DFT results

EAM (force field) run on B19 TiPd [Pmma] finished: wavenumber of the lowest-lying optical phonon at the Brillouin zone centre (negative if imaginary) = 77.61 cm^-1
MACE-MPA-0 (machine-learned potential) run on magnesium mercury zinc telluride MgHg3ZnTe5 [R3m] finished: atomic volume = 35 Å³/atom